Relaxed structures from a DFT study of Mg on Si's site at the Si core of the 30° Shockley partial in SiC (F-43m)

They can include metastable forms and reference structures, such as a clean host or a free molecule. Learned potentials proposed many of the starting structures, and made any amorphous part.

The defect in the dipole's cell (C288MgSi287, charge -1, net moment 1 μB), relaxed in r2SCAN:
576
Lattice="16.4965 -15.1155 0.7512 15.6266 15.1155 -0.6638 0 0 12.3218" pbc="T T T"
C 9.605 7.227 -0.275
Si 20.34 5.347 -0.163
C 20.32 7.225 -0.171
Si 11.401 7.857 -0.191
Si 22.091 7.858 -0.226
C 11.418 9.749 -0.174
C 16.852 2.196 -0.053
Si 13.271 2.825 -0.091
Si 18.617 2.83 -0.076
C 13.222 4.709 -0.143
C 18.571 4.713 -0.122
Si 15.002 5.338 -0.122
C 14.985 7.222 -0.134
Si 16.764 7.852 -0.129
C 16.769 9.736 -0.106
Si 13.216 10.372 -0.115
Si 18.544 10.363 -0.124
C 13.267 12.248 -0.052
C 18.567 12.247 -0.074
Si 11.666 0.301 0.041
Si 16.935 0.311 0.033
Si 15.061 12.906 -0.026
C 9.973 -0.362 0.115
Si 9.986 -2.252 0.229
Si 20.633 -2.193 0.182
C 22.507 -5.347 0.316
C 24.289 -2.8 0.327
Si 8.25 -4.814 0.366
Si 24.3 -4.699 0.384
C 8.271 -2.994 0.359
C 6.461 -5.392 0.453
Si 4.703 -2.234 0.546
Si 26.11 -2.195 0.598
C 26.135 -0.359 0.709
C 4.737 -0.337 0.656
Si 3.049 0.318 0.74
C 31.715 -0.317 0.816
Si 29.943 0.304 0.904
C 3.238 2.21 0.91
Si 5.056 2.819 0.972
C 5.097 4.712 1.057
Si 26.552 2.907 1.174
C 26.537 4.79 1.16
Si 6.901 5.318 1.188
Si 8.706 7.873 1.239
C 7.369 -0.502 1.258
C 8.785 2.145 1.317
C 24.767 2.331 1.277
C 10.524 4.701 1.327
Si 22.997 5.384 1.292
C 22.982 7.253 1.298
Si 24.766 0.499 1.449
Si 10.564 2.81 1.384
Si 21.27 2.847 1.408
C 15.902 4.71 1.427
C 21.234 4.729 1.369
Si 12.312 5.335 1.38
Si 17.676 5.34 1.418
C 12.302 7.223 1.361
C 17.656 7.223 1.407
Si 14.09 7.853 1.403
Si 19.43 7.851 1.379
C 14.103 9.738 1.427
C 19.428 9.731 1.398
Si 15.886 10.374 1.444
C 23.111 -0.306 1.543
C 14.179 2.195 1.473
C 19.513 2.204 1.469
Si 15.95 2.825 1.475
C 15.929 12.262 1.504
Si 17.714 12.896 1.494
C 12.523 -0.324 1.619
C 17.842 -0.318 1.585
Si 9 0.269 1.57
Si 14.278 0.31 1.583
Si 19.597 0.319 1.556
C 14.406 -12.901 1.696
Si 16.179 -12.275 1.671
C 16.233 -10.379 1.73
Si 18.015 -9.756 1.741
Si 16.217 -4.718 1.738
C 16.17 -2.832 1.688
Si 12.607 -2.209 1.706
Si 17.94 -2.203 1.685
Si 12.691 -9.733 1.785
C 18.03 -7.863 1.764
C 12.689 -7.848 1.797
Si 14.463 -7.229 1.766
Si 19.816 -7.241 1.799
C 14.444 -5.343 1.752
C 19.806 -5.348 1.781
Si 10.885 -4.733 1.816
Si 21.593 -4.717 1.828
C 10.853 -2.851 1.78
C 21.552 -2.825 1.765
Si 7.356 -2.303 1.84
Si 23.339 -2.178 1.794
C 23.412 -7.889 1.918
Si 9.135 -7.246 1.897
C 9.121 -5.376 1.909
C 25.213 -5.336 1.961
Si 5.573 -4.764 2.008
C 5.588 -2.892 2.035
Si 27.019 -4.705 2.103
Si 5.797 0.273 2.113
C 27.047 -2.806 2.169
Si 28.901 -2.191 2.253
C 2.196 -0.325 2.274
Si 0.442 0.312 2.321
C 29.195 -0.391 2.395
Mg 27.261 0.297 2.483
C 5.989 2.153 2.503
C 27.391 2.389 2.681
Si 25.666 5.388 2.736
Si 7.814 2.744 2.779
Si 23.89 2.933 2.833
C 7.812 4.663 2.765
C 23.879 4.789 2.819
Si 9.605 5.321 2.84
C 9.606 7.225 2.806
C 22.154 2.228 2.949
C 13.218 4.706 2.938
Si 20.342 5.35 2.916
C 14.986 7.221 2.946
C 20.322 7.23 2.909
Si 11.4 7.858 2.885
Si 22.094 7.866 2.853
C 11.416 9.75 2.902
C 11.482 2.183 2.967
C 16.855 2.197 3.026
Si 13.265 2.82 2.991
Si 18.617 2.831 3.003
C 18.573 4.715 2.958
Si 15.001 5.336 2.959
Si 16.766 7.853 2.951
C 16.775 9.74 2.973
Si 13.213 10.372 2.971
Si 18.555 10.368 2.955
C 13.257 12.246 3.045
C 18.599 12.258 3.004
C 15.189 -0.32 3.128
C 20.476 -0.311 3.122
Si 11.583 0.303 3.134
Si 16.943 0.312 3.111
Si 22.207 0.341 3.057
Si 15.048 12.905 3.059
C 17.063 -12.904 3.198
Si 18.853 -12.277 3.21
C 13.508 -2.838 3.245
Si 15.269 -2.205 3.216
C 9.79 -0.342 3.216
Si 13.515 -12.248 3.262
C 18.905 -10.384 3.282
C 13.586 -10.347 3.305
Si 20.698 -9.765 3.337
Si 15.35 -9.739 3.281
C 15.359 -7.849 3.302
Si 17.135 -7.231 3.301
C 11.783 -5.354 3.341
C 17.119 -5.343 3.288
Si 13.549 -4.722 3.294
Si 18.898 -4.719 3.304
C 18.849 -2.832 3.25
Si 9.942 -2.218 3.313
Si 20.624 -2.196 3.266
C 10.028 -7.86 3.411
C 20.718 -7.868 3.354
Si 11.8 -7.233 3.35
Si 22.512 -7.243 3.43
C 22.513 -5.337 3.397
C 24.308 -2.77 3.408
C 6.454 -5.374 3.533
Si 8.215 -4.734 3.453
Si 24.309 -4.685 3.464
C 8.178 -2.816 3.451
Si 4.765 -2.243 3.622
Si 26.15 -2.185 3.739
C 4.951 -0.35 3.713
Si 3.147 0.302 3.804
C 31.678 -0.318 3.941
Si 29.908 0.304 3.946
C 3.263 2.198 3.985
Si 5.071 2.809 4.046
Si 24.734 0.519 4.109
C 5.103 4.708 4.13
C 26.232 -0.403 4.216
Si 26.552 2.924 4.211
C 26.535 4.799 4.274
Si 6.904 5.318 4.265
Si 8.706 7.873 4.319
C 8.751 2.126 4.416
C 24.773 2.339 4.355
C 10.517 4.691 4.41
C 21.231 4.731 4.45
Si 22.994 5.388 4.376
C 12.301 7.22 4.44
C 22.981 7.256 4.376
Si 10.551 2.796 4.471
Si 21.263 2.849 4.493
C 15.903 4.709 4.507
Si 12.309 5.33 4.46
Si 17.677 5.339 4.498
C 17.656 7.221 4.487
Si 14.091 7.849 4.483
Si 19.43 7.849 4.46
C 14.106 9.734 4.507
C 19.427 9.728 4.482
Si 15.89 10.37 4.522
C 23.139 -0.271 4.609
Si 14.282 0.309 4.645
Si 19.583 0.32 4.646
C 14.182 2.194 4.551
C 19.508 2.205 4.551
Si 15.952 2.825 4.554
C 15.935 12.257 4.577
Si 17.72 12.896 4.565
Si 16.176 -12.274 4.749
C 12.531 -0.327 4.667
C 17.832 -0.319 4.671
C 14.402 -12.903 4.771
C 16.231 -10.378 4.811
Si 18.013 -9.753 4.822
C 18.03 -7.86 4.845
Si 14.463 -7.228 4.847
C 14.443 -5.343 4.836
Si 16.216 -4.719 4.82
C 10.853 -2.856 4.835
C 16.168 -2.833 4.772
C 21.564 -2.812 4.846
Si 12.607 -2.212 4.773
Si 17.936 -2.204 4.768
Si 8.928 0.262 4.823
Si 12.69 -9.73 4.86
C 12.689 -7.846 4.882
Si 19.818 -7.236 4.88
C 19.81 -5.343 4.862
Si 10.886 -4.736 4.883
Si 21.599 -4.707 4.909
Si 23.355 -2.145 4.874
C 23.414 -7.888 4.996
Si 9.134 -7.247 4.96
C 9.122 -5.38 4.955
C 25.216 -5.334 5.042
Si 5.571 -4.769 5.1
C 5.576 -2.902 5.148
Si 7.334 -2.296 5.101
Si 27.027 -4.73 5.19
C 27.066 -2.851 5.273
Si 28.872 -2.213 5.334
C 2.213 -0.324 5.322
Si 0.458 0.315 5.378
Si 5.721 0.29 5.366
C 28.987 -0.315 5.494
Si 27.223 0.341 5.597
C 5.957 2.178 5.602
C 7.341 -0.489 5.681
C 27.369 2.237 5.736
C 7.806 4.671 5.847
Si 25.654 5.401 5.82
Si 7.796 2.759 5.87
Si 23.889 2.913 5.908
C 23.876 4.784 5.899
Si 9.603 5.322 5.921
C 9.607 7.227 5.886
Si 22.091 7.858 5.934
C 11.499 2.185 6.045
C 22.153 2.229 6.028
C 13.222 4.709 6.018
C 18.571 4.713 6.04
Si 15.003 5.336 6.039
Si 20.34 5.347 5.999
C 14.986 7.22 6.027
C 20.32 7.225 5.99
Si 11.404 7.852 5.969
Si 16.765 7.85 6.032
C 11.424 9.741 5.987
Si 13.219 10.372 6.047
Si 18.546 10.362 6.036
Si 22.235 0.346 6.124
C 16.852 2.196 6.109
Si 13.272 2.825 6.07
Si 18.616 2.83 6.087
C 16.771 9.735 6.054
C 18.569 12.246 6.087
C 13.268 12.261 6.114
Si 15.065 12.898 6.134
C 15.172 -0.319 6.213
C 20.488 -0.305 6.194
Si 11.667 0.301 6.202
Si 16.933 0.311 6.195
C 17.068 -12.903 6.273
Si 13.525 -12.274 6.326
Si 18.859 -12.276 6.285
C 13.498 -2.834 6.327
C 18.851 -2.831 6.329
Si 15.262 -2.205 6.298
Si 20.627 -2.19 6.343
C 9.974 -0.362 6.276
C 13.565 -10.376 6.384
C 18.908 -10.384 6.357
Si 15.343 -9.752 6.359
Si 20.702 -9.768 6.414
C 15.353 -7.86 6.382
C 20.72 -7.869 6.433
Si 11.794 -7.228 6.432
Si 17.133 -7.236 6.381
C 11.773 -5.346 6.424
C 17.118 -5.346 6.368
Si 13.544 -4.719 6.375
Si 18.899 -4.719 6.384
Si 9.986 -2.252 6.39
C 10.016 -7.84 6.499
Si 22.514 -7.241 6.509
C 22.517 -5.333 6.477
Si 8.25 -4.814 6.527
Si 24.315 -4.679 6.544
C 8.271 -2.994 6.521
C 24.319 -2.757 6.489
C 6.461 -5.393 6.613
Si 4.704 -2.235 6.707
Si 26.156 -2.163 6.794
C 4.739 -0.338 6.819
Si 3.051 0.318 6.902
C 31.683 -0.321 6.994
Si 29.922 0.316 7.035
C 26.313 -0.278 7.135
C 3.24 2.21 7.072
Si 5.057 2.82 7.133
C 5.098 4.713 7.218
Si 26.526 2.897 7.299
C 26.541 4.771 7.335
Si 6.902 5.319 7.349
C 7.37 -0.502 7.418
C 24.751 2.349 7.426
Si 8.707 7.873 7.399
C 8.785 2.145 7.477
Si 10.564 2.809 7.545
C 10.524 4.7 7.488
C 21.233 4.729 7.532
Si 12.313 5.333 7.541
Si 22.993 5.388 7.455
C 12.304 7.22 7.522
C 22.98 7.257 7.46
Si 19.431 7.85 7.541
C 14.18 2.195 7.635
C 19.513 2.205 7.633
Si 15.951 2.825 7.637
Si 21.27 2.847 7.573
C 15.903 4.709 7.589
Si 17.677 5.339 7.58
C 17.657 7.222 7.568
Si 14.091 7.851 7.563
C 14.105 9.739 7.587
C 19.429 9.73 7.559
Si 15.89 10.37 7.604
C 17.84 -0.319 7.75
C 23.087 -0.309 7.659
Si 9.001 0.27 7.731
Si 14.278 0.31 7.745
Si 19.595 0.319 7.722
C 15.933 12.259 7.664
Si 17.718 12.894 7.653
C 14.401 -12.902 7.848
Si 16.183 -12.275 7.827
C 16.169 -2.834 7.85
Si 17.938 -2.204 7.847
C 12.524 -0.324 7.781
Si 24.734 0.527 7.762
C 16.229 -10.381 7.89
Si 18.014 -9.757 7.901
Si 12.689 -9.739 7.939
C 18.029 -7.864 7.925
Si 14.461 -7.233 7.925
C 14.442 -5.346 7.913
C 19.807 -5.347 7.941
Si 16.216 -4.72 7.899
C 10.852 -2.85 7.942
C 21.553 -2.823 7.925
Si 12.607 -2.209 7.867
Si 23.335 -2.16 7.945
C 12.687 -7.855 7.958
Si 19.816 -7.239 7.96
Si 10.884 -4.733 7.978
Si 21.596 -4.713 7.989
Si 7.357 -2.303 8.001
C 23.414 -7.886 8.078
Si 9.132 -7.242 8.062
C 9.12 -5.374 8.073
C 25.218 -5.332 8.121
Si 5.574 -4.764 8.169
C 5.589 -2.893 8.196
Si 27.027 -4.726 8.263
C 27.066 -2.837 8.331
Si 5.8 0.273 8.273
Si 28.885 -2.215 8.413
C 2.191 -0.326 8.432
Si 0.439 0.314 8.479
C 29.041 -0.322 8.563
Si 27.311 0.327 8.651
C 5.99 2.154 8.664
C 27.381 2.23 8.81
Si 7.815 2.744 8.94
C 7.812 4.663 8.926
Si 25.662 5.385 8.897
Si 23.895 2.943 8.997
C 23.876 4.798 8.983
Si 9.605 5.32 9
C 9.606 7.225 8.966
Si 11.403 7.853 9.048
Si 22.092 7.867 9.016
C 11.482 2.184 9.128
C 22.164 2.223 9.112
C 13.219 4.705 9.099
C 18.573 4.715 9.12
Si 15.001 5.336 9.12
Si 20.342 5.349 9.079
C 14.986 7.221 9.107
C 20.321 7.23 9.071
Si 16.767 7.852 9.112
C 11.419 9.743 9.064
C 16.776 9.739 9.134
Si 13.215 10.371 9.129
Si 18.556 10.367 9.116
Si 22.231 0.329 9.215
C 16.855 2.197 9.189
Si 13.265 2.819 9.153
Si 18.619 2.831 9.167
C 13.258 12.261 9.198
C 18.601 12.258 9.164
Si 15.056 12.898 9.219
C 15.19 -0.32 9.292
C 20.488 -0.311 9.287
Si 11.583 0.303 9.295
Si 16.944 0.311 9.276
C 17.06 -12.904 9.358
Si 13.531 -12.267 9.412
Si 18.854 -12.277 9.37
C 18.904 -10.384 9.443
Si 15.344 -9.751 9.441
C 17.117 -5.347 9.448
C 13.508 -2.839 9.407
C 18.85 -2.833 9.41
Si 15.269 -2.206 9.378
Si 20.627 -2.197 9.427
C 9.79 -0.342 9.377
C 13.566 -10.374 9.464
Si 20.699 -9.764 9.498
C 15.352 -7.86 9.462
C 20.718 -7.866 9.515
Si 11.8 -7.236 9.511
Si 17.132 -7.236 9.462
C 11.783 -5.356 9.502
Si 13.549 -4.723 9.455
Si 18.898 -4.721 9.464
Si 9.941 -2.218 9.475
C 10.028 -7.863 9.573
Si 22.514 -7.24 9.59
C 22.518 -5.332 9.557
Si 8.214 -4.732 9.614
Si 24.317 -4.679 9.624
C 8.177 -2.814 9.613
C 24.328 -2.752 9.566
C 6.453 -5.373 9.696
Si 4.766 -2.243 9.782
Si 26.187 -2.185 9.871
C 4.953 -0.35 9.871
Si 3.15 0.302 9.961
C 31.662 -0.323 10.082
Si 29.91 0.314 10.143
Si 24.789 0.516 10.137
C 3.263 2.198 10.144
C 26.439 -0.319 10.165
Si 5.072 2.809 10.206
C 5.103 4.707 10.29
Si 26.546 2.898 10.396
C 26.549 4.771 10.415
Si 6.904 5.316 10.425
C 24.786 2.336 10.514
Si 22.994 5.388 10.54
C 22.98 7.256 10.539
Si 8.705 7.87 10.478
C 8.75 2.127 10.577
Si 10.55 2.796 10.632
C 10.516 4.691 10.571
C 21.233 4.729 10.612
Si 12.309 5.33 10.622
C 12.3 7.221 10.603
C 17.655 7.222 10.649
Si 14.09 7.85 10.643
Si 19.429 7.849 10.622
C 19.426 9.728 10.643
C 14.182 2.194 10.712
C 19.514 2.204 10.713
Si 15.952 2.825 10.715
Si 21.272 2.846 10.654
C 15.903 4.709 10.668
Si 17.676 5.339 10.659
C 14.105 9.735 10.665
Si 15.89 10.37 10.683
C 15.936 12.258 10.737
Si 17.721 12.896 10.724
C 12.531 -0.327 10.828
C 17.84 -0.318 10.835
C 23.201 -0.28 10.772
Si 14.282 0.309 10.807
Si 19.595 0.319 10.809
C 14.397 -12.903 10.933
Si 16.179 -12.273 10.912
C 16.169 -2.833 10.933
Si 12.607 -2.212 10.934
Si 17.939 -2.204 10.929
C 16.227 -10.379 10.971
Si 18.012 -9.754 10.983
Si 12.694 -9.737 11.025
C 12.689 -7.853 11.041
C 18.028 -7.861 11.005
Si 14.463 -7.232 11.009
Si 19.816 -7.238 11.041
C 14.443 -5.346 10.996
C 19.809 -5.344 11.021
Si 10.885 -4.737 11.044
Si 16.216 -4.72 10.981
C 10.853 -2.856 10.996
C 21.566 -2.814 11.003
Si 23.36 -2.154 11.036
Si 8.927 0.262 10.984
Si 9.133 -7.246 11.119
C 9.121 -5.379 11.115
Si 21.599 -4.71 11.069
C 23.413 -7.89 11.157
C 25.213 -5.339 11.201
Si 5.57 -4.769 11.262
Si 27.022 -4.733 11.346
C 5.575 -2.901 11.31
Si 7.334 -2.295 11.263
C 27.055 -2.855 11.416
Si 28.873 -2.213 11.507
C 2.216 -0.324 11.472
Si 0.463 0.316 11.532
Si 5.72 0.29 11.526
C 29.012 -0.321 11.668
Si 27.249 0.323 11.745
C 7.34 -0.489 11.842
C 5.956 2.178 11.762
C 27.381 2.224 11.905
Si 7.795 2.759 12.031
C 7.806 4.671 12.008
Si 25.658 5.396 11.974
Si 23.908 2.903 12.068
C 23.882 4.776 12.058
Si 9.603 5.322 12.082
C 11.499 2.185 12.206
C 22.166 2.226 12.189
Si 22.27 0.345 12.282
C 17.067 -12.902 12.431
Si 18.858 -12.277 12.445
C 15.173 -0.319 12.373
C 20.513 -0.306 12.357
Si 13.53 -12.276 12.506
C 13.566 -10.377 12.548
C 18.906 -10.385 12.517
Si 15.343 -9.752 12.525
C 15.353 -7.86 12.543
Si 17.133 -7.236 12.543
C 17.119 -5.346 12.529
Si 13.544 -4.719 12.535
Si 18.9 -4.719 12.545
C 13.498 -2.834 12.487
C 18.855 -2.83 12.489
Si 15.263 -2.204 12.458
Si 20.7 -9.77 12.574
C 20.717 -7.873 12.594
C 10.018 -7.843 12.648
Si 11.796 -7.229 12.592
C 11.774 -5.347 12.583
Si 22.509 -7.249 12.67
